Computed values

adsorbate-free Co(0001) surface, ordered monolayer of the thiol C12H26S (R-SH → RS* + ½ H2, R = dodecyl), 1-molecule cell, 3.81 molecules/nm² by rev-vdW-DF2 (remark: this kind of calculation missed its lab check) -> film thickness from the topmost atom of the uncoated substrate to the topmost atom of the monolayer, ignoring hydrogen 11.8 Å
bare Ir(111), ordered monolayer of the phosphonic acid C18H39O3P (R-PO(OH)2 → RPO3* + H2, R = octadecyl), 3.93 molecules per nm², 1 per cell by rev-vdW-DF2 (remark: this kind of calculation missed its lab check) -> film thickness from the topmost atom of the uncoated substrate to the topmost atom of the monolayer, ignoring hydrogen 19.2 Å
clean GaN(10-10), ordered monolayer of the sulfonic acid C4H10O3S (R-SO3H → RSO3* + H*, R = butyl, H* on a surface anion), 2-molecule cell, 2.43 molecules/nm² by rev-vdW-DF2 (remark: this kind of calculation missed its lab check) -> film thickness from the topmost atom of the uncoated substrate to the topmost atom of the monolayer, ignoring hydrogen 5.1 Å